[DFT-r2SCAN] Cu₂B₂SeS₃ (C2, no. 5): nearest neighbours (B–S) = 1.95 Å, nearest neighbours (B–Se) = 2.08 Å, nearest neighbours (Cu–S) = 2.25 Å
[DFT-r2SCAN] Ca₄AgAl (P4/mmm, no. 123): nearest neighbours (Ca–Ag) = 3.18 Å, nearest neighbours (Ca–Al) = 3.22 Å
[DFT-r2SCAN] MgIr₂Al₃ (Cmmm, no. 65): nearest neighbours (Ir–Al) = 2.52 Å, nearest neighbours (Mg–Ir) = 2.75 Å
[DFT-r2SCAN] NaZn₁₃ (Fm-3c, no. 226): nearest neighbours (Zn–Zn) = 2.53 Å, nearest neighbours (Na–Zn) = 3.51 Å